Computed values

Compound; Case; Functional; Remark; Site-to-site jump distance across the barrier [Å]; max net atomic shift over the hop (glass atoms only) [Å]; Single-hop migration barrier from the shallower site (coarser settings) [eV]; Energy barrier for that single jump from its lower-energy side at coarser settings [eV]
Nb2O5 in non-crystalline form; one Kr atom, at one cell's bottleneck, centred 1.54 Å from the nearest atom of the undisturbed glass, closest contact Kr to O 2.62 Å; r2SCAN+rVV10; "a learned potential made the glass; bonds of the glass change; the gas only turns or shifts at the saddle"; 0.1; 0.5; 0.93; 1.16
As2Se3 in non-crystalline form; one HF molecule, at one cell's bottleneck, centred 2.19 Å from the nearest atom of the undisturbed glass, closest contact H to Se 2.60 Å; r2SCAN+rVV10; "a learned potential made the glass; the gas only turns or shifts at the saddle; a lower path may be missing"; 0.5; 0.4; 0.01; 0.09
GeSe2 in non-crystalline form; one H2 molecule, at one cell's bottleneck, centred 2.21 Å from the nearest atom of the undisturbed glass, closest contact H to Se 2.72 Å; r2SCAN+rVV10; a learned potential made the glass; 4.4; 0.5; 0.24; 0.29
amorphous GeSe; one H2O molecule, at one cell's bottleneck, centred 1.98 Å from the nearest atom of the undisturbed glass, closest contact H to Se 2.06 Å; r2SCAN+rVV10; "a learned potential made the glass; a lower path may be missing"; 3.5; 0.7; 0.26; 1.00